Computed values

- ethyl alcohol adsorbed on an uncovered tungsten (110) surface, coverage 0.88 × 10¹⁴ cm⁻², molecular state: r²SCAN+rVV10 shortest interfacial O-W bond, adsorbate O to substrate W 2.20 angstrom, largest-magnitude change in C-O bond length on adsorption (signed) 0.032 angstrom